DFT results

Within r2SCAN, BaCu₂S₂ (#70) is found to have a 5p-projected electron count per Ba site in the occupied bands of 6.0, a band center ε_5p − E_VBM of occupied Ba states of -13.81 eV, a 3d-projected electron count per Cu site in the occupied bands of 9.8, a band center ε_3d − E_VBM of occupied Cu states of -2.32 eV, a 3p-projected electron count per S site in the occupied bands of 5.2 and a band center ε_3p − E_VBM of occupied S states of -4.03 eV. Within r2SCAN, Au₂PdSn (#123) is found to have a 5p-projected electron count per Sn site in the occupied bands of 2.8 and a barycentre of the filled part of the Sn 5p band referenced to the Fermi energy of -4.28 eV.